Calculated properties

When a Zn atom (bonded to 4 O at 1.89 to 1.99 Å; 2.2 Å from the defect's centre; 5.0 Å into the amorphous In3GaZn2O8 from the interface) at interstitial H (charge +1; 3.2 Å into the amorphous In3GaZn2O8 from the interface) in a stack of amorphous HfO$_2$ on an amorphous In$_3$GaZn$_2$O$_8$ substrate is calculated with hybrid DFT (HSE06) (remark: one small model of the interface), the q_Zn (IAO, ground state) is 1.53 e.